Calculated properties

[r2SCAN+rVV10] one Y atom on a free-standing graphene membrane with an O-substituted one-ring nanopore (6 C atoms missing, 6 rim atoms replaced by O), at its landing site (remark: the spin state depends on the k-mesh): Hirshfeld moment of Y = 1.41 μB, net spin moment = 1.7 μB
[r2SCAN on r2SCAN+rVV10 geometries] trimethylsilylated α-cristobalite SiO2(101) (2.4 OSiMe3/nm², 2.4 OH/nm²), surface Si atom (bonded to O and 2 C, and to O of the adsorbate; 1.3 Å below the adsorbate-free surface's top heavy atom) beside reacted hexafluoroacetylacetone (enol) (turned into C6H5F6O2 (with CH3 from the slab, on Si)), θ = 0.61 nm⁻² (remark: one of several forms of this termination; other products may be lower): Bader charge of Si (ground state) = 3.00 e, Bader charge of Si (with the core hole, counting its charge) = 2.56 e
[RPBE] Ni at the coincidence interface of Cu(111) with Ta-terminated WC-type TaN(0001), one solute atom per 0.66 nm², matched at 4:3 surface cells, rotated by 30°, TaN strained by -0.6% and -0.6% (remark: not checked against measurements; an idealized interface, with no sites tried inside the TaN): segregation energy from a substitutional site in bulk Cu (negative if bound) (most stable site) = -0.27 eV
[optB88-vdW//rev-vdW-DF2] loss of one I atom from adsorbed SiF2I2 to the surface, forming SiF2I* and I*, on Si-terminated NiSi2(111) (remark: the same calculation in rev-vdW-DF2 missed its lab check): activation barrier from the adsorbed reactant = 0.26 eV, energy of the transition state relative to the gas-phase reactant = -0.35 eV